Calculated properties

When hexagonal La(OH)3 (space group P63/m) is calculated with r2SCAN, the 5d orbital population per La atom (occupied states) is 1.1, the VBM-referenced center of mass of the occupied La 5d partial DOS is -2.61 eV, the 4f orbital population per La atom (occupied states) is 0.2, the VBM-referenced center of mass of the occupied La 4f partial DOS is -1.68 eV, the 2p orbital population per O atom (occupied states) is 4.9 and the VBM-referenced center of mass of the occupied O 2p partial DOS is -2.27 eV. When NbPdPtAl (space group P4mm) is calculated with r2SCAN, the 4d orbital population per Nb atom (occupied states) is 4.2, the band center ε_4d − EF of occupied Nb states is -2.37 eV, the 4d orbital population per Pd atom (occupied states) is 9.3, the band center ε_4d − EF of occupied Pd states is -4.12 eV, the 5d orbital population per Pt atom (occupied states) is 9.0 and the band center ε_5d − EF of occupied Pt states is -4.52 eV. When Ac3Ru2O10 (space group C2/m) is calculated with r2SCAN, the 6d orbital population per Ac atom (occupied states) is 1.0, the band center ε_6d − EF of occupied Ac states is -3.19 eV, the 5f orbital population per Ac atom (occupied states) is 0.4, the band center ε_5f − EF of occupied Ac states is -2.64 eV, the 4d orbital population per Ru atom (occupied states) is 5.5 and the band center ε_4d − EF of occupied Ru states is -4.66 eV. We ran r2SCAN on Na2NiS2 (space group Cmc21) and found that its 3d orbital population per Ni atom (occupied states) is 8.7, its VBM-referenced center of mass of the occupied Ni 3d partial DOS is -1.44 eV, its 3p orbital population per S atom (occupied states) is 5.0 and its VBM-referenced center of mass of the occupied S 3p partial DOS is -3.14 eV. When Sr2Au3Al (space group Fmmm) is calculated with r2SCAN, the 5d orbital population per Au atom (occupied states) is 9.8, the band center ε_5d − EF of occupied Au states is -4.71 eV, the 3p orbital population per Al atom (occupied states) is 2.6 and the band center ε_3p − EF of occupied Al states is -2.47 eV. When Rb2Cu3PuF12 (space group P-1) is calculated with r2SCAN+U, the 5f orbital population per Pu atom (occupied states) is 4.7, the VBM-referenced center of mass of the occupied Pu 5f partial DOS is -2.08 eV, the 2p orbital population per F atom (occupied states) is 5.6 and the VBM-referenced center of mass of the occupied F 2p partial DOS is -4.15 eV. We ran r2SCAN on Li2RuO4 (space group P4122) and found that its 4d orbital population per Ru atom (occupied states) is 5.4, its band center ε_4d − EF of occupied Ru states is -5.06 eV, its 2p orbital population per O atom (occupied states) is 4.9 and its band center ε_2p − EF of occupied O states is -3.30 eV. When TiVTc2 (space group Fm-3m) is calculated with r2SCAN, the 3d orbital population per Ti atom (occupied states) is 2.9, the band center ε_3d − EF of occupied Ti states is -2.05 eV, the 3d orbital population per V atom (occupied states) is 3.8, the band center ε_3d − EF of occupied V states is -2.06 eV, the 4d orbital population per Tc atom (occupied states) is 6.2 and the band center ε_4d − EF of occupied Tc states is -2.36 eV. When Lu3Ni8Al (space group P6_3/mmc) is calculated with r2SCAN, the 5d orbital population per Lu atom (occupied states) is 2.4, the band center ε_5d − EF of occupied Lu states is -2.69 eV, the 4f orbital population per Lu atom (occupied states) is 14, the band center ε_4f − EF of occupied Lu states is -4.53 eV, the 3d orbital population per Ni atom (occupied states) is 8.8 and the band center ε_3d − EF of occupied Ni states is -1.92 eV. We ran r2SCAN on Ca5Sn2N6 (space group C2/m) and found that its 5s orbital population per Sn atom (occupied states) is 1.0, its VBM-referenced center of mass of the occupied Sn 5s partial DOS is -7.96 eV, its 5p orbital population per Sn atom (occupied states) is 1.3, its VBM-referenced center of mass of the occupied Sn 5p partial DOS is -2.77 eV, its 2p orbital population per N atom (occupied states) is 4.6 and its VBM-referenced center of mass of the occupied N 2p partial DOS is -1.40 eV. We ran r2SCAN+rVV10 on C5H12BrNO (space group P2_1/m) and found that its 2p orbital population per N atom (occupied states) is 3.3, its VBM-referenced center of mass of the occupied N 2p partial DOS is -7.15 eV, its 4p orbital population per Br atom (occupied states) is 5.7 and its VBM-referenced center of mass of the occupied Br 4p partial DOS is -0.22 eV. When ScSnSe3 (space group Cmc2_1) is calculated with r2SCAN+rVV10, the 3d orbital population per Sc atom (occupied states) is 1.6, the 5s orbital population per Sn atom (occupied states) is 1.5, the band center ε_5s − EF of occupied Sn states is -6.87 eV, the 5p orbital population per Sn atom (occupied states) is 2.0, the 4p orbital population per Se atom (occupied states) is 4.6 and the band center ε_4p − EF of occupied Se states is -2.94 eV. When CaRhIrAs2 (space group I-4m2) is calculated with r2SCAN, the 4d orbital population per Rh atom (occupied states) is 8.2, the band center ε_4d − EF of occupied Rh states is -3.44 eV, the 5d orbital population per Ir atom (occupied states) is 7.9, the band center ε_5d − EF of occupied Ir states is -3.70 eV, the 4s orbital population per As atom (occupied states) is 1.7 and the band center ε_4s − EF of occupied As states is -12.27 eV. We ran r2SCAN+rVV10 on CsRb5Cl6 (space group C2/m) and found that its 5p orbital population per Cs atom (occupied states) is 6.0, its VBM-referenced center of mass of the occupied Cs 5p partial DOS is -5.70 eV, its 4p orbital population per Rb atom (occupied states) is 6.0, its VBM-referenced center of mass of the occupied Rb 4p partial DOS is -8.20 eV, its 3p orbital population per Cl atom (occupied states) is 5.8 and its VBM-referenced center of mass of the occupied Cl 3p partial DOS is -0.32 eV. We ran r2SCAN on Ba5Ga6F2 (space group P-3c1) and found that its 2p orbital population per F atom (occupied states) is 5.6 and its VBM-referenced center of mass of the occupied F 2p partial DOS is -6.76 eV. We ran r2SCAN on Li3LuP2 (space group P-3m1) and found that its 5d orbital population per Lu atom (occupied states) is 2.0, its 4f orbital population per Lu atom (occupied states) is 14, its VBM-referenced center of mass of the occupied Lu 4f partial DOS is -5.04 eV, its 3p orbital population per P atom (occupied states) is 4.5 and its VBM-referenced center of mass of the occupied P 3p partial DOS is -2.60 eV.